DFT results

When Nb6AuIn in Pm-3 is calculated with r2SCAN, the absorption of a small sphere in water (400 to 700 nm) is 11 μm²/μm³ and the absorption of a small sphere in water (700 to 1350 nm) is 3.5 μm²/μm³.
When NiPdAuIn in Pmmm is calculated with r2SCAN, the bulk modulus is 159 GPa.